amorphous InGaZnO4 of low density (4.75 g/cm³), O atom (bonded to 2 Ga and 1 Zn; to 1 In, 2 Ga and 1 Zn without the defect; 2.67 Å from the defect) at interstitial H (charge -1; as a hydroxyl; nearest metals Zn at 2.6 Å, In at 2.7 Å, Ga at 2.7 Å, Zn at 2.8 Å and Ga at 2.9 Å) by HSE06 on r2SCAN geometries (remark: such values missed their lab check; a learned potential made the glass; metals trap two of the electrons, and in HSE06 such forms are almost never as stable as charge +1; includes a lasting rearrangement of the glass) => quadrupole coupling C_Q of ¹⁷O 3.55 MHz